Calculated properties

1. SrCa<sub>2</sub>Se<sub>3</sub> (No. 164): r2SCAN+rVV10 n(Se 4p) per atom summed over filled states 5.4, occupied Se 4p band centre relative to the VBM -1.44 eV
2. Ti<sub>2</sub>VPd<sub>9</sub> (No. 123): r2SCAN volume 14.7 Å³ per atom